Simulation summary

Task: estimate the rSCAN result for InAlO3 [R3c].
Answer: calculated electronic band gap 3.08 eV

Q: What does DFT-PBEsol give for SrCaRu2O6 [Amm2] (-2% uniaxial strain along [010])?
A: The longest O–neighbour distance in the first coordination sphere is 2.014 angstrom and the avg. transverse strain ε_T is 0.506 %.

Measurements on Ga0.75Al0.25As (alloy, F-43m) find a band gap of 1.81 eV (film, 300 K, direct, reflectivity).
Task: estimate the DFT-HSE06 result for Ga₃AlAs₄ [Pm, #6] (+4.5% shear strain between [001] and [100]).
Answer: calculated electronic band gap 1.14 eV

Q: What does DFT (LDA) give for Zn5S3Se2 [R3m] (+1.2% uniaxial strain along [1-100])?
A: The cell volume per atom is 19.9 Å³ per atom.

Q: What does DFT-PBE give for Mn₂HgTe₃ [I-4m2, #119] (no spin)?
A: The density of states N(E) averaged over approximately E_F ± 0.4 eV is 1.241 states/eV per atom.

Q: What does PET-OMat-S (machine-learned potential) give for Ta₂Nb₃N₅ [P-6m2, #187] (remark: without LO-TO splitting)?
A: The ω_max(Γ) is 642 1/cm.

Q: What does RPBE give for CoNiSi₄ [P4/nmm, #129] (+5.4% shear strain between [001] and [100])?
A: The density of states N(E) averaged over approximately E_F ± 0.4 eV is 0.228 states/eV per atom, the E_strain is 11.49 meV per atom and the tangential stress is 5.046 GPa.

Q: What does PET-OMat-S (machine-learned potential) give for Li₄MnCo₃O₈ [R-3m, #166] (-1% biaxial strain in the (0001) plane)?
A: The cell volume per atom is 8.3 Å³ per atom.

Task: estimate the PET-OMat-S (machine-learned potential) result for HfZrNb₂O₈ [P2/m, #10] (+0.8% uniaxial strain along [001]).
Answer: cell volume per atom 10.9 Å³ per atom

Task: estimate the DFT-PBE result for rhombohedral Sb [R-3m, #166] (-2% biaxial strain in the (10-10) plane) (remark: doubtful).
Answer: density of states N(E) averaged over approximately E_F ± 0.2 eV 0.073 states/eV per atom

Q: What does DFT-PBEsol give for ZrSi₄C₅ [P3m1, #156]?
A: The calculated electronic band gap is 1.03 eV.

Q: What does DFT-r2SCAN give for Hf₂CN [P4/mmm, #123]?
A: The formation energy from the elements is -1.58 eV per atom.

Task: estimate the PET-OMat-S (machine-learned potential) result for Fe2O3 [R-3c] (+1.6% biaxial strain in the (0001) plane, other dimensions held).
Answer: E_strain 7.649 meV per atom and ⟨σ_∥⟩ (tension positive) 7.023 GPa

Q: What does DFT-PBE give for CdZnSe₂ [P3m1, #156] (remark: doubtful)?
A: The static k value is 11.5.

Q: What does PBE+U give for La₂TiBiO₆ [R3, #146] (at 4 GPa)?
A: The total magnetic moment per atom is 0.10 Bohr magnetons per atom.

Q: What does DFT (LDA) give for ZrTa₂C₃ [C2/m, #12]?
A: The density of states N(E) averaged over approximately E_F ± 0.4 eV is 0.291 states/eV per atom.

Task: estimate the DFT-PBEsol result for SnSiGe₂ [Cm, #8] (-3% biaxial strain in the (100) plane).
Answer: cell volume per atom 23.8 Å³ per atom

Q: What does DFT-PBE give for Y₂Fe₅Ni₅ [Amm2, #38]?
A: The density of states N(E) averaged over approximately E_F ± 0.4 eV is 0.990 states/eV per atom, the spin polarization ratio near the Fermi energy is -45.69 % and the maximum site-projected spin moment is 2.423 Bohr magnetons.

Q: What does DFT-PBE give for Te2MoO9 [Cmmm]?
A: The cell volume per atom is 15.1 Å³ per atom.

Q: What does DFT-PBE give for Pt₂NiGe₂ [Amm2, #38] (at 7.5 GPa)?
A: The longest Ge–neighbour distance in the first coordination sphere is 2.695 angstrom and the change in cell volume is -4.404 %.

Task: estimate the DFT (LDA) result for Ni₃Ru₄ [C2/m, #12].
Answer: density of states N(E) averaged over approximately E_F ± 0.2 eV 1.127 states/eV per atom

Task: estimate the PBE0 result for Cu₂WS₂Se₂ [Fmm2, #42].
Answer: calculated electronic band gap 2.65 eV

Q: What does PBE+D3(BJ) give for WS2 [P63/mmc] (+2.4% biaxial strain in the (0001) plane, other dimensions held)?
A: The mean nearest-neighbour (NN) spacing is 2.424 angstrom, the min. S–1NN distance is 2.424 angstrom and the longest S–neighbour distance in the first coordination sphere is 2.424 angstrom.

Task: estimate the WC result for MoMnNi₂ [P4/mmm, #123] (remark: not the ground state).
Answer: total magnetic moment per atom 0.97 Bohr magnetons per atom